Calculated properties

Crystal  Space group  System  Method  Remark  Result
barium zirconate  Pm-3m  (1 0 0)-oriented surface, cubic perovskite structure, 16.8 Å slab, relaxed in the 1×1 cell, cut between atomic planes 2.10 Å apart, with Zr and O outermost on one side and Ba and O on the other, on the side cut with Ba and O outermost, for the Ba atom 0.14 Å below the outermost atom  r2SCAN  may depend on the slab's thickness  outward relaxation relative to the bulk-terminated position -0.16 Å; displacement parallel to the surface from the ideal bulk site 0.00 Å; q_Bader 1.57 e; shortest Ba-O interatomic distance 2.85 Å
originally bare (010) face of alpha-MoO₃ after uptake of 7.0 HBr molecules per square nanometer  -  1.29 nm² supercell  rev-vdW-DF2//r2SCAN+rVV10  a rebuilt layer, which a real surface needn't reach; the slab may be too thin  E_vac(modified) − E_vac(unmodified), each relative to the potential deep in the slab -1.39 eV
CuI* on Al-terminated θ-CuAl₂(001) with 21.9 Cu* per nm² already present  -  supercell area of 1.46 nm²  rev-vdW-DF2  the surface itself rearranges; the layer rearranges into a lower form than its reference; an adsorbed state may be short-lived; it may split as it lands; the layer has a lower arrangement that the search missed; the layer is metastable  q_ads (Bader) -0.31 e; work function shift upon adsorption -0.03 eV; highest harmonic vibrational frequency of the adsorbate 164 1/cm
one added water molecule, intact or split into two hydroxyls, in amorphous In-Ga oxide (In:Ga = 2:1)  -  average over sites adjacent to voids  DD-PBE0  a learned potential made the glass; not checked against measurements, and a related check on crystals missed  energy of the dissociated state (two OH groups) relative to the molecular state -0.61 eV
disilicon dinitride oxide  Cmc2₁  migration of the Be interstitial, path: the lowest for long-range travel along one line, charge +2  r2SCAN  a rival form or path lies close; not checked against measurements  lowest eigenvalue of the saddle-point elastic dipole tensor relative to the orientation-averaged ground state (positive for lattice expansion) -24.0 eV; middle principal value of the elastic dipole difference between the transition state and the orientational average of the ground state, positive for expansion -16.1 eV; largest principal value of the saddle-point elastic dipole tensor relative to the orientationally averaged ground-state dipole tensor (positive for lattice expansion) -8.0 eV
hydroxylated monoclinic HfO2(-111), with 2.3 terminal OH and 2.3 bridging OH per nm²  -  band of the skeletal bend at C bonded to two C and N (mixed with the bend of CH bonded to two C; the highest in wavenumber of 3 such; one mode per cell) at the reacting site after the step OH* + aniline → NHPh* + H2O, 1.3 nm² cell  rev-vdW-DF2  such values missed their lab check in r2SCAN+rVV10; the product may have lower forms  harmonic frequency 747 1/cm
HZO  Pc  Si atom occupying a Hf lattice site complexed with a N atom occupying an O lattice site (Si_Hf–N_O), polar orthorhombic phase, Hf and Zr in alternate (001) planes, charge +3, at a 3-fold site of O, C1 symmetry, local vibrational mode: the highest of 2  r2SCAN  -  fractional contribution of the defect's nitrogen atom to the kinetic energy of the mode 0.62; fraction of the mode's kinetic energy on one O atom 1.47 Å from the defect N atom 0.16; fraction of the mode's kinetic energy on one O atom 1.46 Å from the defect N atom 0.15; fractional contribution of the defect's silicon atom to the kinetic energy of the mode 0.06
a-HfSiO₄  -  reaction Si-O + H2S → Si-SH + H-O of one molecule with one Si-O bond, at one typical 1.66 Å bond of the attacked SiO4 unit, leaving O shared by 1 Si and 2 Hf, its other bonds at 100° and 101° to this one  transition-state theory on r2SCAN+rVV10  not checked against measurements; a learned potential made the glass; may be several orders of magnitude too high; the search is unsure in glasses with a metal; leaves out any barrier to the bond's final parting; a higher saddle may lie on the way; no tunnelling or back reaction  log10 of the first-order rate constant in s⁻¹ at 25 °C for a molecule adjacent to the bond -19.8; common logarithm of the rate per bond in s⁻¹ at sorption equilibrium with 1 bar of gas at 25 °C -29.9
amorphous In-Ga-Zn-O (In:Ga:Zn = 3:2:1)  -  Ga atom (bonded to 4 O; 3.98 Å from the defect) at an O vacancy holding one H (charge +1; as H on metal; the missing O was bonded to 1 In, 1 Ga and 1 Zn; nearest metals Ga at 1.8 Å, In at 2.1 Å, Zn at 2.3 Å, Ga at 3.1 Å and In at 3.7 Å)  LAK on r2SCAN geometries  such values missed their lab check; a learned potential made the glass  quadrupole interaction constant C_Q of the ⁷¹Ga nucleus -17.9 MHz
*AlHF → *AlF + *H on NiAl(100) (Al-terminated)  -  -  harmonic transition-state theory on r2SCAN+rVV10//rev-vdW-DF2  the same calculation in rev-vdW-DF2 missed its lab check on barriers  decadic logarithm of the forward rate coefficient in s⁻¹ at 200 °C 8.5; decadic logarithm of the forward rate coefficient in s⁻¹ at 300 °C 9.3; decadic logarithm of the forward rate coefficient in s⁻¹ at 400 °C 9.9; log10 of the reverse rate constant in s⁻¹ at 300 °C, per site at unit coverages 7.1
carbon  Fd-3m  substitutional N impurity complexed with a substitutional As impurity (N_C–As_C), charge +1, spin 1/2, about Cs symmetry, nucleus: C with 4 C at 1.53 to 1.55 Å, 2.33 Å from the atom with the most spin, mean of 2 alike  HSE06  -  smallest-magnitude principal component of the carbon-13 HFC tensor 36.0 MHz; ¹³C hyperfine principal value A2 (intermediate in magnitude) 36.3 MHz; ¹³C hyperfine tensor eigenvalue with the largest absolute value 47.5 MHz; core-polarization correction to the ¹³C Fermi-contact hyperfine coupling -2.91 MHz
low-density a-SiO₂  -  reaction Si-O + NH3 → Si-NH2 + H-O of one molecule with one Si-O bond, for one representative 1.61 Å Si–O bond, attacked Si coordinated by 4 O, leaving O by 2 Si, Si–O–Si angle 146°  PBE0-D3(BJ) on r2SCAN+rVV10 geometries  the same calculation in r2SCAN+rVV10 missed its lab check on reaction energies; the glass is a bond-switching model  energy of reaction from the separated gas molecule and glass, negative when energetically favored 1.01 eV
the aqueous cleavage of the Si-N bond of SiF2-NH in the ring SiF2NH(SiH2NH) (a cluster model of silicon nitride) by HF  -  3 further explicit waters, etchant at 1 mol/L, associative path  LC-ωPBE-D3(BJ)/SMD//B3LYP-D4  this method missed its lab check; the change with temperature is unreliable; ωB97M-V's Si-N barriers are far below those from measured etch rates  log10 of the pseudo-first-order Eyring rate constant per bond in s⁻¹ at 80 °C and 1 mol/L etchant 6.4
amorphous indium gallium zinc oxide (In:Ga:Zn = 1:2:1 in atomic ratio) with interstitial fluorine  -  -  DD-PBE0  a learned potential made the glass; not checked against measurements; a lower hop is often missed; one hop doesn't show how mobile it is  spread (standard deviation) across sites of the lowest one-hop diffusion barrier of F, charge -1 0.35 eV
HBr on the bare copper (110) surface  -  coverage 0.93 per nm², reacted: split into Br (on Cu) and H (on Cu), 1 Br-H bond opened  RPBE  the same calculation in r2SCAN+rVV10 missed its lab check  reaction energy for chemisorption from the gas, with reaction at the surface (negative = exothermic) -1.34 eV
gas-phase addition Mo((CH3)3CN)2(N(CH3)2)2 + BH3 → MoH(BH2NC(CH3)3)((CH3)3CN)(N(CH3)2)2  -  -  ωB97X-D3(BJ)  -  entropy of the singlet transition state for step 2 of 2 relative to the separated reactants at 298 K and 1 bar -191.5 J/(mol K); vibrational zero-point term in H(TS) − H(separated reactants) for elementary step 2 of 2 along the singlet route 14.0 kJ/mol